First-principles data

PBEsol on rescaled r2SCAN geometries gives the Ni_Cu-H_i pair in Cu (No. 225) (supercell of 108 sites, pair distance 1.64 Å, 4 shared host neighbours, H with 5 neighbouring Cu) (remark: not checked against measurements) a binding energy (positive if they attract) of 0.179 eV.
r2SCAN predicts that the H-S pair (interstitial H and S on Mo's site) in Mo (Im-3m) (108-site supercell, 2.18 Å apart, sharing no host neighbours, H beside 3 Mo) (remark: not checked against measurements) has a binding energy (positive if they attract) of 0.461 eV.
RPBE on rescaled r2SCAN geometries gives the Si_Ru-C_i pair in Ru (No. 194) (supercell of 96 sites, pair distance 3.37 Å, 3 shared host neighbours, C with 6 neighbouring Ru) (remark: not checked against measurements; the interaction reaches far, so further shells and periodic images may matter) a binding energy (positive if they attract) of 0.100 eV.